Calculated properties

Compound & Case & Method & Remark & ¹⁷O quadrupolar coupling constant C_Q [MHz] & Quadrupole asymmetry parameter η \\
\hline
amorphous phase of InGaZnO4 (3 K/ps quench) & O atom (bonded to 1 Ga and 3 Zn at 1.81 to 2.09 Å), quenched structure 2, no defects & r2SCAN & such values missed their lab check; a learned potential made the glass; the sign means little, as η is near 1 & -3.18 & 0.99 \\